Q: What does r2SCAN+rVV10 give for Rb2SiAs2 [Ibam] (at 600 K)?
A: The median speed (heat carriers along the worst direction) is 1.3 km/s and the median lifetime (heat carriers along the worst direction) is 2.9 ps.

Q: What does r2SCAN+U+rVV10 give for molysite (FeCl$_3$) (at a temperature of 300 K)?
A: The median speed (heat carriers along the best direction) is 2.0 km/s and the median lifetime (heat carriers along the best direction) is 7.5 ps.

Task: estimate the r2SCAN+rVV10 result for CrSbS$_4$ [C2/m, monoclinic] (at a temperature of 300 K).
Answer: median speed (heat carriers along the best direction) 3.0 km/s and median lifetime (heat carriers along the best direction) 19 ps

Task: estimate the r²SCAN result for tetragonal Cu$_3$YBa$_2$O$_6$ (at a temperature of 600 K).
Answer: median speed (heat carriers along the worst direction) 1.8 km/s and median lifetime (heat carriers along the worst direction) 9.7 ps

Task: estimate the r²SCAN result for Tb$_3$NS$_3$ [Pnma, orthorhombic] (at a temperature of 300 K).
Answer: median speed (heat carriers along the worst direction) 1.7 km/s and median lifetime (heat carriers along the worst direction) 20 ps

Task: estimate the r2SCAN+U result for CuCo$_3$P$_4$O$_{16}$ [Pm, monoclinic] (at a temperature of 600 K).
Answer: median speed (heat carriers along the best direction) 2.4 km/s and median lifetime (heat carriers along the best direction) 1.3 ps

Q: What does r²SCAN give for SrVO3Cl [Pnma] (at 300 K)?
A: The median speed (heat carriers along the best direction) is 3.1 km/s and the median lifetime (heat carriers along the best direction) is 0.67 ps.

Task: estimate the r2SCAN+rVV10 result for RhTe6Br3 [R-3c] (at 300 K).
Answer: median speed (heat carriers along the best direction) 1.3 km/s and median lifetime (heat carriers along the best direction) 7.0 ps

Task: estimate the r²SCAN result for SrPdIrO6 [P-31c] (at 600 K).
Answer: median speed (heat carriers along the best direction) 1.9 km/s and median lifetime (heat carriers along the best direction) 4.9 ps

Task: estimate the r²SCAN result for Au$_2$CuF$_8$ [P2$_1$/c, monoclinic] (at a temperature of 300 K).
Answer: median speed (heat carriers along the best direction) 1.3 km/s and median lifetime (heat carriers along the best direction) 7.4 ps

Q: What does r²SCAN give for MoYN$_3$ [Cmcm, orthorhombic] (at a temperature of 600 K)?
A: The median speed (heat carriers along the worst direction) is 2.5 km/s and the median lifetime (heat carriers along the worst direction) is 7.0 ps.

Q: What does r²SCAN give for CaCuSe$_2$O$_6$ [C2/c, monoclinic] (at a temperature of 600 K)?
A: The median speed (heat carriers along the worst direction) is 1.5 km/s and the median lifetime (heat carriers along the worst direction) is 3.1 ps.

Q: What does r²SCAN give for UPbO$_4$ [Pbcm, orthorhombic] (at a temperature of 300 K)?
A: The median speed (heat carriers along the best direction) is 1.6 km/s and the median lifetime (heat carriers along the best direction) is 1.1 ps.

Task: estimate the r²SCAN result for W$_2$N [P6$_3$/mmc, hexagonal] (at a temperature of 300 K).
Answer: median speed (heat carriers along the worst direction) 1.9 km/s and median lifetime (heat carriers along the worst direction) 56 ps

Q: What does r²SCAN give for Ge(TeO3)2 [P21/c] (at 600 K)?
A: The median speed (heat carriers along the worst direction) is 1.3 km/s and the median lifetime (heat carriers along the worst direction) is 9.9 ps.

Q: What does r2SCAN+rVV10 give for La4N2Te3 [C2/m] (at 600 K)?
A: The median speed (heat carriers along the worst direction) is 1.2 km/s and the median lifetime (heat carriers along the worst direction) is 5.2 ps.